{"formula": "a free-standing (101) film of 6 cation layers cut from tetragonal (P42/nmc) ZrO2", "case": "indexed on a 3.6 × 3.6 × 5.2 Å cell, with 2 H2O taken up on each face, doped with 1 Si for Zr per 45 Å² cell, dopants in the second cation layer", "xc": "LDA on r²SCAN+rVV10 geometries", "remark": "not checked against measurements", "solution energy (taking up α-cristobalite and giving off monoclinic ZrO2) [eV per Si]": -0.010}
{"formula": "freestanding HfO2 membrane with (001) faces and 6 cation layers, derived from the antipolar orthorhombic Pbca polymorph", "case": "indexed on a 10.0 × 5.2 × 5.0 Å cell, bare, doped with 1 Si for Hf per 52 Å² cell, dopants in the middle layers", "xc": "PBEsol on r²SCAN+rVV10 geometries", "remark": "not checked against measurements", "solution energy (taking up α-cristobalite and giving off monoclinic HfO2) [eV per Si]": 2.004, "magnitude of the change on doping in the vacuum-level step [eV]": 0.08}